Computed values

compound  space group  case  theory  remark  result
4H-SiC  -  Rh at an interstitial site (Rh_i), most stable geometry for each charge state  DD-r²SCAN  not checked against measurements  defect relaxation volume in charge state -1 at E_F = E_VBM 17.0 Å3; trace of the relaxation volume tensor for q = -1, E_F at the CBM 16.5 Å3; change in formation energy per unit tensile biaxial strain in the (001) plane for charge state -1 with the Fermi level at the valence band maximum -417 meV/%; strain derivative of the defect formation energy under uniaxial tension along [100], charge state -1, Fermi level at the VBM -166 meV/%
Si  -  Zn at an interstitial site (Zn_i), in the lowest-lying minimum on its diffusion path  HSE06  the same calculation in r2SCAN missed its lab check  defect relaxation volume in charge state +2 at E_F = E_VBM 11.1 Å3; trace of the relaxation volume tensor for q = +2, E_F at the CBM 5.4 Å3
monoclinic HfO2  P2_1/c  vanadium on the Hf site, most stable geometry for each charge state  HSE06  not checked against measurements  defect relaxation volume in charge state +1 at E_F = E_VBM -3.7 Å3; trace of the relaxation volume tensor for q = +1, E_F at the CBM -3.7 Å3; change in formation energy per unit tensile biaxial strain in the (001) plane for charge state +1 with the Fermi level at the valence band maximum 203 meV/%; strain derivative of the defect formation energy under uniaxial tension along [100], charge state +1, Fermi level at the VBM 74 meV/%